Computed values

Crystal; Space group; System; Method; Remark; Surface energy [J/m²]
K2S3(100) slab; Cmc21, No. 36; t_film = 11.0 Å; DFT (PBE); -; 0.2
K2PtS2(010) slab; Immm, No. 71; t_film = 10.3 Å; DFT (PBE); doubtful: it includes the strain energy of another functional's geometry; 0.5